Computed values

gaseous Tl4(OtBu)4, derived from the crystal (space group P-43n, 8 formula units per primitive cell)
functional: rev-vdW-DF2
dipole moment: 0.00 D
mean Tl-O bond length: 2.518 Å

gaseous Rh(Me-amd)(C2H5)I(CO)2, Me-amd: N,N'-dimethylacetamidinate
functional: ωB97X-D3(BJ)
remark: a species has a lower, rearranged form
dipole moment: 4.69 D